Computed values

## GaNiSc2 (space group Fm-3m, #225)
r2SCAN meta-GGA results
calculated bandgap: 0.00 eV